DFT results

the gas-phase dissociative electron attachment e⁻ + SnMe3(OCH2CF3) → SnMe3 + OCH2CF3⁻ was studied in ωB97M-V//ωB97X-D3(BJ) (remark: not checked against measurements), where its thermochemical threshold at 0 K equals 1.30 eV.
Within B2GP-PLYP-D3(BJ)//ωB97X-D3(BJ), the production of NCO⁻ plus TeCl by dissociative attachment of a free electron to vapor-phase TeCl(NCO) (remark: not checked against measurements) is found to have a thermochemical threshold at 0 K of -1.02 eV.
Within ωB97M-V//ωB97X-D3(BJ), the gas-phase dissociative ionization e⁻ + MoCp(CO)(NO) → MoCp(NO) + CO⁺ + 2 e⁻ (remark: not checked against measurements; the double hybrid and the other functionals disagree; a ground state's spin is unsure; spin-contaminated) is found to have a thermochemical threshold at 0 K of 16.12 eV.
Within CCSD(T)//ωB97X-D3(BJ), dissociative electron ionisation of an isolated SiCl(SH) molecule into SiCl⁺, neutral SH and 2 outgoing electrons (remark: not checked against measurements) is found to have a thermochemical threshold at 0 K of 10.92 eV.